We ran r²SCAN on Si on Ge's site next to interstitial H in rutile GeO2 (P42/mnm) (charge +1, Cs symmetry, local vibrational mode: the 4th highest of 4, mostly of atoms other than the defect's H and Si) (remark: its lab check passed, but had no case like this; may lie within the host's longitudinal optical band) and found that its isotope shift of the harmonic wavenumber (³⁰Si in place of ²⁸Si at the defect's Si) is -1.7 cm-1.
When Si on C's site next to Si on C's site in 4H-SiC (P63mc) (4H polytype, charge +1, Cs symmetry, local vibrational mode: the 3rd highest of 3, in a phonon gap) is calculated with r²SCAN (remark: its lab check passed, but had no case like this), the isotope shift of the harmonic wavenumber (³⁰Si in place of ²⁸Si at the defect's Si) is -4.5 cm-1 and the isotope shift of the harmonic wavenumber (³⁰Si in place of ²⁸Si at a nearby Si) is -5.9 cm-1.
We ran r²SCAN on a defect pair of Mg on the Ga site and B on the Ga site in hexagonal GaN (charge 0, C1 symmetry, local vibrational mode: the 2nd highest of 9) and found that its isotope shift of the harmonic wavenumber (¹⁰B in place of ¹¹B at the defect's B) is 26.9 cm-1 and its isotope shift of the harmonic wavenumber (¹⁵N in place of ¹⁴N at an N 1.53 Å from the defect's B) is -6.2 cm-1.
When a defect pair of H in an interstitial position and Ti on the Hf site in ordered Hf0.5Zr0.5O2 (Pc, monoclinic) (polar orthorhombic phase, Hf and Zr in alternate (001) planes, charge -3, C1 symmetry, local vibrational mode: the 2nd highest of 3) is calculated with r²SCAN, the isotope shift of the harmonic wavenumber (D in place of the defect's H) is -387.6 cm-1 and the harmonic H/D wavenumber ratio (D in place of the defect's H) is 1.394.
We ran r²SCAN on a defect pair of N on the S site and F on the S site in 2H-MoS2 (2H polytype, at the measured lattice, charge -1, Cs symmetry, local vibrational mode: the 3rd highest of 5) and found that its isotope shift of the harmonic wavenumber (¹⁵N in place of ¹⁴N at the defect's N) is -15.4 cm-1.
When a defect pair of Sn on the Zn site and Si on the Zn site in wurtzite ZnO (charge +2, Cs symmetry, local vibrational mode: the 6th highest of 6, mostly of atoms other than the defect's Si, in a phonon gap) is calculated with r²SCAN (remark: its lab check passed, but had no case like this), the isotope shift of the harmonic wavenumber (³⁰Si in place of ²⁸Si at the defect's Si) is -0.9 cm-1.
We ran r²SCAN on a defect pair of Si on the Ga site and S on the As site in cubic GaAs (charge 0, C3v symmetry, local vibrational mode: the highest of 3, shared by the defect's S and Si, 2-fold degenerate) and found that its isotope shift of the harmonic wavenumber (³⁴S in place of ³²S at the defect's S) is -4.1 cm-1 and its isotope shift of the harmonic wavenumber (³⁰Si in place of ²⁸Si at the defect's Si) is -1.1 cm-1.
We ran r²SCAN on B on Mg's site next to Na on Mg's site in MgO (Fm-3m) (charge -1, Cs symmetry, local vibrational mode: the highest of 3) (remark: its lab check passed, but had no case like this) and found that its isotope shift of the harmonic wavenumber (¹⁰B in place of ¹¹B at the defect's B) is 24.8 cm-1.
We ran r²SCAN on B on Al's site next to Si on Al's site in wurtzite AlN (P63mc) (charge -1, C1 symmetry, local vibrational mode: the highest of 4, mainly a stretch of N-Si) and found that its isotope shift of the harmonic wavenumber (³⁰Si in place of ²⁸Si at the defect's Si) is -6.8 cm-1 and its isotope shift of the harmonic wavenumber (¹⁵N in place of ¹⁴N at an N 1.69 Å from the defect's Si) is -22.2 cm-1.
When La on Hf's site next to interstitial H in HfO2 (Pca21) (charge -2, C1 symmetry, local vibrational mode: the 2nd highest of 3) is calculated with r²SCAN, the isotope shift of the harmonic wavenumber (D in place of the defect's H) is -315.8 cm-1, the harmonic H/D wavenumber ratio (D in place of the defect's H) is 1.363 and the isotope shift of the harmonic wavenumber (¹⁸O in place of ¹⁶O at an O 2.27 Å from the defect's H) is -1.9 cm-1.
We ran r²SCAN on F on O's site next to interstitial H in cubic Sc2O3 (Ia-3) (charge 0, C1 symmetry, local vibrational mode: the highest of 3) and found that its isotope shift of the harmonic wavenumber (D in place of the defect's H) is -397.3 cm-1 and its harmonic H/D wavenumber ratio (D in place of the defect's H) is 1.397.
We ran r²SCAN on C on O's site next to Zn on Al's site in α-Al2O3 (R-3c) (charge +2, C1 symmetry, local vibrational mode: the 2nd highest of 2, an asymmetric O-C-O stretch) (remark: its lab check passed, but had no case like this) and found that its isotope shift of the harmonic wavenumber (¹³C in place of ¹²C at the defect's C) is -17.6 cm-1.